We ran transition-state theory on rev-vdW-DF2//r2SCAN+rVV10 on the reaction O-H* + MoO2Cl2 → O-MoO2Cl* + HCl at a full inhibitor layer of acetic acid (bound by AcOH + OH* → C2H3O2* + H2O; 0.7 per nm²) on methylated a-SiO<sub>2</sub> (SiOCH model) with 2.8 Si-CH<sub>3</sub> and 1.4 OH per nm² (cell footprint 1.45 nm², gas pressure set to 10 Pa) (remark: not checked against measurements; one patch of a glass that a learned potential made; the slab may have a lower form; with estimated vibrations) and found that its log10 of the net rate per site in s⁻¹ at 250 °C, ignoring competing reactions is -6.8, its log10 of the net rate per site in s⁻¹ at 400 °C, ignoring competing reactions is -5.3 and its log10 of the net rate per site in s⁻¹ at 550 °C, ignoring competing reactions is -4.3. We ran transition-state theory on rev-vdW-DF2//r2SCAN+rVV10 on the reaction Ru(EtCp)2 → C14H17Ru* + H* (by C-H scission; Ru(EtCp)2 = bis(ethylcyclopentadienyl)ruthenium) at a full inhibitor layer of acetylacetone (enol) (bound by Hacac → C5H7O2* + ½ H2; 2.7 per nm²), less one molecule per cell, on clean Co(0001) surface (cell footprint 1.47 nm², gas pressure set to 10 Pa) (remark: not checked against measurements; an unconfirmed saddle; assumes that the H is carried off; the inhibitors move aside, over an unknown barrier; with estimated vibrations) and found that its log10 of the net rate per site in s⁻¹ at 150 °C, ignoring competing reactions is 0.5, its log10 of the net rate per site in s⁻¹ at 250 °C, ignoring competing reactions is 0.1 and its log10 of the net rate per site in s⁻¹ at 350 °C, ignoring competing reactions is -0.1. When the reaction [CHO2]* + Mo(CO)6 → [CHO2]Mo(CO)5* + CO at a full inhibitor layer of HCOOH (bound by HCOOH + NH2* → CHO2* + NH3; 4.3 per nm²) on amorphous Si<sub>3</sub>N<sub>4</sub> with surface densities of 4.3 NH<sub>2</sub> and 4.3 NH per nm² (cell footprint 1.16 nm², gas pressure set to 10 Pa) is calculated with transition-state theory on optB88-vdW//r2SCAN+rVV10 (remark: not checked against measurements; an unconfirmed saddle; its edge-sharing tetrahedra may be unusually reactive; one patch of a glass that a learned potential made; the separated products may be too high; the slab has a lower form; with estimated vibrations), the log10 of the net rate per site in s⁻¹ at 150 °C, ignoring competing reactions is -8.2, the log10 of the net rate per site in s⁻¹ at 250 °C, ignoring competing reactions is -6.6 and the log10 of the net rate per site in s⁻¹ at 350 °C, ignoring competing reactions is -5.4. When the reaction RuO3(OH)* + H2 → RuHO3* + H2O on Cu2O(100) with 5.6 bridging OH per nm² (a model of copper's native oxide), carrying the product of O-H* + RuO4 → O-RuO3(OH)* (cell footprint 1.43 nm², gas pressure set to 10 Pa) is calculated with transition-state theory on rev-vdW-DF2//r2SCAN+rVV10 (remark: not checked against measurements; a higher saddle may lie on the way; a lower path may exist; a spin crossing wasn't calculated; its electronic state is in doubt; the precursor's own reaction is doubtful; with estimated vibrations), the log10 of the net rate per site in s⁻¹ at 150 °C, ignoring competing reactions is -11.9, the log10 of the net rate per site in s⁻¹ at 250 °C, ignoring competing reactions is -9.1, the log10 of the net rate per site in s⁻¹ at 350 °C, ignoring competing reactions is -7.2 and the log10 of the net rate per site in s⁻¹ at 450 °C, ignoring competing reactions is -5.8. When the reaction MoOCl4 → MoOCl3* + Cl* (with one of the surface's O pulled off it and onto the Mo) on amorphous Ta<sub>2</sub>O<sub>5</sub> with 4.7 OH per 100 Å² of surface (cell footprint 1.27 nm², gas pressure set to 10 Pa) is calculated with transition-state theory on rev-vdW-DF2//r2SCAN+rVV10 (remark: this method missed its lab check on sticking probabilities; a lower path may exist; includes a surface proton's move; one patch of a glass that a learned potential made; other bonds change too; the product can fall back, so it assumes a further step that takes 1 s; the slab has a lower form; with estimated vibrations), the log10 of the net rate per site in s⁻¹ at 150 °C, ignoring competing reactions is 1.5, the log10 of the net rate per site in s⁻¹ at 250 °C, ignoring competing reactions is 0.5, the log10 of the net rate per site in s⁻¹ at 350 °C, ignoring competing reactions is -1.7 and the log10 of the net rate per site in s⁻¹ at 450 °C, ignoring competing reactions is -3.5. When the reaction Mo(NMe2)4 → Mo(NMe2)3* + NMe2* (Mo(NMe2)4 = tetrakis(dimethylamido)molybdenum) at a full inhibitor layer of butanethiol (bound by BuSH → C4H9* + S* + ½ H2; 2.7 per nm²) on clean W(110) surface (cell footprint 1.48 nm², gas pressure set to 10 Pa) is calculated with transition-state theory on rev-vdW-DF2//r2SCAN+rVV10 (remark: not checked against measurements; an unconfirmed saddle; the inhibitors move aside, over an unknown barrier; the product can fall back, so it assumes a further step that takes 1 s; with estimated vibrations), the log10 of the net rate per site in s⁻¹ at 150 °C, ignoring competing reactions is -16.1, the log10 of the net rate per site in s⁻¹ at 250 °C, ignoring competing reactions is -14.5 and the log10 of the net rate per site in s⁻¹ at 350 °C, ignoring competing reactions is -14.7. When the reaction MoCl5 → MoCl4* + Cl* at a full inhibitor layer of CF3C2H4SH (bound by CF3C2H4SH + OH* → C3H4SF3* + H2O; 2.7 per nm²), less one molecule per cell, on amorphous Al<sub>2</sub>O<sub>3</sub> with 7.2 OH per 100 Å² of surface (cell footprint 1.11 nm², gas pressure set to 10 Pa) is calculated with transition-state theory on r2SCAN+rVV10 (remark: not checked against measurements; a product has no bond to the surface, and might desorb; from a constrained structure, not a true saddle; one patch of a glass that a learned potential made; other bonds change too; the product can fall back, so it assumes a further step that takes 1 s; the slab has a lower form; with estimated vibrations), the log10 of the net rate per site in s⁻¹ at 250 °C, ignoring competing reactions is -0.4, the log10 of the net rate per site in s⁻¹ at 400 °C, ignoring competing reactions is 1.1 and the log10 of the net rate per site in s⁻¹ at 550 °C, ignoring competing reactions is -0.6. When the reaction O-H* + HfCl4 → O-HfCl3* + HCl at a full inhibitor layer of 3-hexyne (bound by hexyne + H* → C6H11*; 2.5 per nm²), less one molecule per cell, on amorphous HfO2 with 6.7 OH per nm² (1.19 nm² cell, gas at 10 Pa) is calculated with transition-state theory on ωB97M-V//r2SCAN+rVV10 (remark: not checked against measurements; one patch of a glass that a learned potential made; with estimated vibrations), the log10 of the net rate per site in s⁻¹ at 150 °C, ignoring competing reactions is 4.1, the log10 of the net rate per site in s⁻¹ at 250 °C, ignoring competing reactions is 4.1 and the log10 of the net rate per site in s⁻¹ at 350 °C, ignoring competing reactions is 4.1. When the reaction N-H* + MoO2Br2 → N-MoO2Br* + HBr on AlN(0001) with every outermost Al atom capped, 75% by NH<sub>2</sub> and 25% by NH<sub>3</sub> (cell footprint 1.00 nm², gas pressure set to 10 Pa) is calculated with transition-state theory on ωB97M-V//r2SCAN+rVV10 (remark: r2SCAN+rVV10 missed its lab check on sticking probabilities; includes a surface proton's move; the adsorbed by-product has given its proton to another atom; the polar slab has an unscreened field), the log10 of the net rate per site in s⁻¹ at 150 °C, ignoring competing reactions is -0.2, the log10 of the net rate per site in s⁻¹ at 250 °C, ignoring competing reactions is -0.4, the log10 of the net rate per site in s⁻¹ at 350 °C, ignoring competing reactions is -0.5 and the log10 of the net rate per site in s⁻¹ at 450 °C, ignoring competing reactions is -0.6. When the reaction HfCl4 → HfCl3* + Cl* at a full inhibitor layer of butylphosphonic acid (bound by BuPO3H2 → PC4H10O3* + ½ H2; 5.7 per nm²), less one molecule per cell, on clean Ru(0001) surface (cell footprint 1.57 nm², gas pressure set to 10 Pa) is calculated with transition-state theory on r2SCAN+rVV10 (remark: not checked against measurements; from a constrained structure, not a true saddle; the inhibitors move aside, over an unknown barrier; the reference layer relaxed to a lower form; the top may be a constrained point on the way into the layer; with estimated vibrations), the log10 of the net rate per site in s⁻¹ at 150 °C, ignoring competing reactions is -12.2, the log10 of the net rate per site in s⁻¹ at 250 °C, ignoring competing reactions is -9.8 and the log10 of the net rate per site in s⁻¹ at 350 °C, ignoring competing reactions is -8.1. We ran transition-state theory on rev-vdW-DF2//r2SCAN+rVV10 on the reaction C4H10O3P* + H2O → BuPO3H2 + OH* at a full inhibitor layer of butylphosphonic acid (bound by BuPO3H2 → PC4H10O3* + ½ H2; 5.9 per nm²) on clean Mo(110) surface (cell footprint 1.54 nm², gas pressure set to 10 Pa) (remark: r2SCAN+rVV10 missed its lab check on layers' densities and losses; a higher saddle may lie on the way; includes a rearrangement of the surface; other bonds change too; the loss may only thin the layer) and found that its log10 of the net rate per site in s⁻¹ at 150 °C, ignoring competing reactions is -8.0, its log10 of the net rate per site in s⁻¹ at 250 °C, ignoring competing reactions is -6.4, its log10 of the net rate per site in s⁻¹ at 350 °C, ignoring competing reactions is -5.2 and its log10 of the net rate per site in s⁻¹ at 450 °C, ignoring competing reactions is -4.4. When the reaction Si-H* + Si2H6 → Si-SiH2(SiH3)* + H2 on Si0.5Ge0.5(100)-(2×1), with one H on each dimer atom (1.22 nm² cell, gas at 10 Pa) is calculated with transition-state theory on ωB97M-V//r2SCAN+rVV10 (remark: r2SCAN+rVV10 missed its lab check on sticking probabilities; one random arrangement of the alloy; other bonds change too; with estimated vibrations), the log10 of the net rate per site in s⁻¹ at 150 °C, ignoring competing reactions is -24.0, the log10 of the net rate per site in s⁻¹ at 250 °C, ignoring competing reactions is -19.2, the log10 of the net rate per site in s⁻¹ at 350 °C, ignoring competing reactions is -16.0 and the log10 of the net rate per site in s⁻¹ at 450 °C, ignoring competing reactions is -13.6. When the reaction SiMe3(NMe2) → C5H14NSi* + H* (by C-H scission; SiMe3(NMe2) = (dimethylamino)trimethylsilane) on bare WC(0001), ending in W (cell footprint 0.88 nm², gas pressure set to 10 Pa) is calculated with transition-state theory on r2SCAN+rVV10 (remark: this method missed its lab check on sticking probabilities; a lower, reacted state exists), the log10 of the net rate per site in s⁻¹ at 150 °C, ignoring competing reactions is 4.4, the log10 of the net rate per site in s⁻¹ at 250 °C, ignoring competing reactions is 4.3, the log10 of the net rate per site in s⁻¹ at 350 °C, ignoring competing reactions is 4.3 and the log10 of the net rate per site in s⁻¹ at 450 °C, ignoring competing reactions is 4.0. When the reaction [Cl]* + Hf(NMe2)4 → NMe2* + [Cl]Hf(NMe2)3 (Hf(NMe2)4 = tetrakis(dimethylamido)hafnium) at a full inhibitor layer of trichloro(propyl)silane (bound by Si(nPr)Cl3 → SiC3H7Cl2* + Cl*; 2.0 per nm²) on bare Cu(111) (1.48 nm² cell, gas at 10 Pa) is calculated with transition-state theory on r2SCAN+rVV10 (remark: not checked against measurements; from a constrained structure, not a true saddle; the separated products may be too high; with estimated vibrations), the log10 of the net rate per site in s⁻¹ at 150 °C, ignoring competing reactions is -9.8, the log10 of the net rate per site in s⁻¹ at 250 °C, ignoring competing reactions is -8.9 and the log10 of the net rate per site in s⁻¹ at 350 °C, ignoring competing reactions is -8.3. We ran transition-state theory on rev-vdW-DF2//r2SCAN+rVV10 on the reaction O-H* + PH3 → O-PH2* + H2 on amorphous Si<sub>2</sub>N<sub>2</sub>O (1.7 NH<sub>2</sub>/nm², 3.4 OH/nm², 3.4 NH/nm²) (cell footprint 1.18 nm², gas pressure set to 10 Pa) (remark: this method missed its lab check on sticking probabilities; its edge-sharing tetrahedra may be unusually reactive; one patch of a glass that a learned potential made; the slab has a lower form; with estimated vibrations) and found that its log10 of the net rate per site in s⁻¹ at 150 °C, ignoring competing reactions is -26.2, its log10 of the net rate per site in s⁻¹ at 250 °C, ignoring competing reactions is -21.0, its log10 of the net rate per site in s⁻¹ at 350 °C, ignoring competing reactions is -17.4 and its log10 of the net rate per site in s⁻¹ at 450 °C, ignoring competing reactions is -14.8. We ran transition-state theory on ωB97M-V//r2SCAN+rVV10 on the reaction O-[C3H9Si]* + HfCl4 → O-HfCl3* + [C3H9Si]Cl at a full inhibitor layer of (dimethylamino)trimethylsilane (bound by SiMe3(NMe2) + H* → SiC3H9* + C2H7N; 3.4 per nm²) on amorphous TiO2 with 4.1 OH per nm² (1.46 nm² cell, gas at 10 Pa) (remark: not checked against measurements; from a constrained structure, not a true saddle; includes a rearrangement of the surface; one patch of a glass that a learned potential made; the top may be a constrained point on the way into the layer; with estimated vibrations) and found that its log10 of the net rate per site in s⁻¹ at 150 °C, ignoring competing reactions is -0.2, its log10 of the net rate per site in s⁻¹ at 250 °C, ignoring competing reactions is -0.3 and its log10 of the net rate per site in s⁻¹ at 350 °C, ignoring competing reactions is -0.3. We ran transition-state theory on optB88-vdW//r2SCAN+rVV10 on the reaction CHO2* → CHO* + O* at a full inhibitor layer of HCOOH (bound by HCOOH → CHO2* + ½ H2; 5.6 per nm²) on clean (100)-oriented TiN surface (in-plane cell area 1.78 nm²) (remark: r2SCAN+rVV10 missed its lab check on layers' densities and losses; the product can fall back, so it assumes a further step that takes 1 s; the products may lie far above their lowest places; with estimated vibrations) and found that its log10 of the net rate per site in s⁻¹ at 150 °C, ignoring competing reactions is -25.4, its log10 of the net rate per site in s⁻¹ at 250 °C, ignoring competing reactions is -20.6, its log10 of the net rate per site in s⁻¹ at 350 °C, ignoring competing reactions is -17.3 and its log10 of the net rate per site in s⁻¹ at 450 °C, ignoring competing reactions is -15.0. We ran transition-state theory on ωB97M-V//r2SCAN+rVV10 on the reaction O-[C5H13O2Si]* + MoO2Cl2 → O-MoO2Cl* + [C5H13O2Si]Cl* at a full inhibitor layer of trimethoxy(propyl)silane (bound by Si(nPr)(OMe)3 + H* → SiC5H13O2* + CH4O; 2.3 per nm²), less one molecule per cell, on hydroxylated m-ZrO<sub>2</sub>(-111) with 4.5 × 10¹⁴ bridging OH/cm² (cell footprint 1.33 nm², gas pressure set to 10 Pa) (remark: not checked against measurements; the product can fall back, so it assumes a further step that takes 1 s; with estimated vibrations) and found that its log10 of the net rate per site in s⁻¹ at 250 °C, ignoring competing reactions is -10.7, its log10 of the net rate per site in s⁻¹ at 400 °C, ignoring competing reactions is -8.3 and its log10 of the net rate per site in s⁻¹ at 550 °C, ignoring competing reactions is -6.8.